Calculated properties

* CuSr2O2I2 (space group P4/mnc): r2SCAN+U+rVV10 formation enthalpy -2.01 eV atom⁻¹
* BaBe2O3 (space group Fddd), no spin: r²SCAN formation enthalpy -2.89 eV atom⁻¹
* K3AuO2 (space group P41212): r²SCAN formation enthalpy -1.16 eV atom⁻¹
* Ga15AgAs15I (space group P3m1): r2SCANh formation enthalpy -0.38 eV atom⁻¹